DFT-HSE06 run on Na2TaBiO6 [R3, no. 146], +1.6% (10-10) biaxial strain, out-of-plane dimension fixed finished: computed band gap = 2.4 eV